Calculated properties

r2SCAN+rVV10 predicts that C$_{13}$H$_{19}$NO$_{3}$ (#4) has a bandgap pressure coefficient α$_{P}$ of -129 meV/GPa, a calculated band-gap deformation potential dE_g/d ln V of 1.76 eV, a calculated volume deformation potential of the minimum direct band gap of 1.40 eV and a bulk modulus B of 13.6 GPa.
r2SCAN+rVV10 predicts that C$_{4}$H$_{18}$B$_{12}$ (#15) has a bandgap pressure coefficient α$_{P}$ of -60.0 meV/GPa, a calculated band-gap deformation potential dE_g/d ln V of 0.53 eV, a calculated volume deformation potential of the minimum direct band gap of 0.06 eV and a bulk modulus B of 8.8 GPa.